Calculated properties

MgSn4 [I4/mmm] by DFT-r2SCAN -> λ at the reflectance dip 440 nm, reflectance at the dip 56 %
BaYTe2 [R-3m] by r2SCAN+rVV10 -> λ at the reflectance dip 650 nm, reflectance at the dip 7 %
YSn2Te4 [Cmcm] by r2SCAN+rVV10 -> λ at the reflectance dip 510 nm, reflectance at the dip 45 %
CaRh4Bi12 [Im-3] by r2SCAN+rVV10 -> λ at the reflectance dip 400 nm, reflectance at the dip 54 %
ZrTaNb2 [Fm-3m] by DFT-r2SCAN -> λ at the reflectance dip 540 nm, reflectance at the dip 40 %
Th2IrBr2 [R-3m] by r2SCAN+rVV10 -> λ at the reflectance dip 620 nm, reflectance at the dip 22 %
La6P3SeS2 [C2/m] by r2SCAN+rVV10 -> λ at the reflectance dip 750 nm, reflectance at the dip 2 %
Ca6In5 [Immm] by DFT-r2SCAN -> λ at the reflectance dip 550 nm, reflectance at the dip 48 %
V2Al5Ge5 [Cmcm] by DFT-r2SCAN -> λ at the reflectance dip 720 nm, reflectance at the dip 53 %
Zr2Ni2Cu2GaAl [P-4m2] by DFT-r2SCAN -> λ at the reflectance dip 510 nm, reflectance at the dip 40 %
Ba2PdPt4Ge3 [P-4m2] by DFT-r2SCAN -> λ at the reflectance dip 560 nm, reflectance at the dip 46 %
Sc2MgIn5 [Amm2] by DFT-r2SCAN -> λ at the reflectance dip 440 nm, reflectance at the dip 55 %
Ta5FeRu4 [P4/mmm] by DFT-r2SCAN -> λ at the reflectance dip 630 nm, reflectance at the dip 51 %
MgSc3S4 [I4/mmm] by DFT-r2SCAN -> λ at the reflectance dip 440 nm, reflectance at the dip 3 %
La5Pt4Au [Immm] by DFT-r2SCAN -> λ at the reflectance dip 480 nm, reflectance at the dip 11 %
Sr2AgO2F2 [I4/mmm] by DFT-r2SCAN -> λ at the reflectance dip 450 nm, reflectance at the dip 4 %
1T-Nb2CS2 by r2SCAN+rVV10 -> λ at the reflectance dip 700 nm, reflectance at the dip 28 %
Ba2GaSi3 [Fmmm] by DFT-r2SCAN -> λ at the reflectance dip 660 nm, reflectance at the dip 27 %
TiCu3Ga [Cmcm] by DFT-r2SCAN -> λ at the reflectance dip 440 nm, reflectance at the dip 41 %
Cu2Se3 [Fdd2] by DFT-r2SCAN -> λ at the reflectance dip 520 nm, reflectance at the dip 39 %
ScRh3B4 [P63/m] by DFT-r2SCAN -> λ at the reflectance dip 490 nm, reflectance at the dip 48 %
Sc2ZrSnB [P4/mmm] by DFT-r2SCAN -> λ at the reflectance dip 400 nm, reflectance at the dip 47 %
AgPtAuO4 [Imma] by DFT-r2SCAN -> λ at the reflectance dip 590 nm, reflectance at the dip 23 %
PtBi2Se [R-3m] by r2SCAN+rVV10 -> λ at the reflectance dip 480 nm, reflectance at the dip 66 %